Simulation summary

Calculations on RaZrS3 in Pm-3m, no. 221 with r2SCAN+rVV10 yield a wavenumber of the softest optical phonon of 62 1/cm and a highest Γ-point phonon frequency including LO–TO splitting of 420 1/cm.

Calculations on Ba2IrNbO6 in Fm-3m, no. 225 with r2SCAN+rVV10 yield a wavenumber of the softest optical phonon of 125 1/cm and a highest Γ-point phonon frequency including LO–TO splitting of 784 1/cm.

Calculations on Ba2SrI6 in I4/mmm with r2SCAN+rVV10 yield a wavenumber of the softest optical phonon of 25 1/cm and a highest vibrational frequency of 127 1/cm.

With r2SCAN+rVV10, we obtain for TaWO5(ClO2) in P-1, no. 2 a wavenumber of the softest optical phonon of 46 1/cm, a highest Γ-point phonon frequency including LO–TO splitting of 996 1/cm, a summed width of the hyperbolic frequency windows of 752 1/cm and a lowest IR-active phonon frequency of 64 1/cm.

With r2SCAN+rVV10, we obtain for SnC2O4 in C2/c, no. 15 a wavenumber of the softest optical phonon of 65 1/cm, a highest Γ-point phonon frequency including LO–TO splitting of 1720 1/cm, a summed width of the hyperbolic frequency windows of 407 1/cm and a lowest IR-active phonon frequency of 88 1/cm.

Calculations on TlBaSe2 in I-42m, no. 121 with r2SCAN+rVV10 yield a wavenumber of the softest optical phonon of 34 1/cm and a highest Γ-point phonon frequency including LO–TO splitting of 173 1/cm.

With r2SCAN+rVV10, we obtain for CsHfIO6 in P4122, no. 91 a wavenumber of the softest optical phonon of 25 1/cm and a highest Γ-point phonon frequency including LO–TO splitting of 916 1/cm.

With r2SCAN+rVV10, we obtain for demicheleite-(I) (BiSI) a wavenumber of the softest optical phonon of 27 1/cm and a highest Γ-point phonon frequency including LO–TO splitting of 299 1/cm.

With r2SCAN+rVV10, we obtain for Na2MgF4 in Pbam, no. 55 a wavenumber of the softest optical phonon of 100 1/cm, a highest Γ-point phonon frequency including LO–TO splitting of 584 1/cm, a summed width of the hyperbolic frequency windows of 316 1/cm and a lowest IR-active phonon frequency of 100 1/cm.

Calculations on CaCN2 in R-3m with r2SCAN+rVV10 yield a wavenumber of the softest optical phonon of 253 1/cm, a highest Γ-point phonon frequency including LO–TO splitting of 2224 1/cm and a summed width of the hyperbolic frequency windows of 212 1/cm.

With r2SCAN+rVV10, we obtain for TlCuMgTe2 in I-4m2, no. 119 a wavenumber of the softest optical phonon of 29 1/cm, a highest Γ-point phonon frequency including LO–TO splitting of 298 1/cm and a frequency ω for in-phase motion of thallium and its periodic copies of 34 1/cm.

Calculations on MgBe2Cl6 in C2 with r2SCAN+rVV10 yield a wavenumber of the softest optical phonon of 57 1/cm, a highest Γ-point phonon frequency including LO–TO splitting of 631 1/cm, a summed width of the hyperbolic frequency windows of 228 1/cm and a lowest IR-active phonon frequency of 276 1/cm.